Simulation summary

1. Hf3SnO8 (space group P2): OFR2 (remark: doubtful: it includes the strain energy of another functional's geometry) enthalpy of mixing ΔH_mix from the Pbcn end members SnO2 and HfO2 9.626 meV/atom